Calculations on the (100) surface of Rb₂WS₄ (space group Pnma) (RbS₂ termination above S, a half-occupied layer of W and Rb, from the bulk band edges) with r²SCAN+rVV10 yield a VBM depth below vacuum of 5.88 eV.